First-principles data

| formula | symmetry | method | atomic volume [Å3/atom] |
|---|---|---|---|
| GaSCl | P21/m | HSE06+D3 | 25.7 |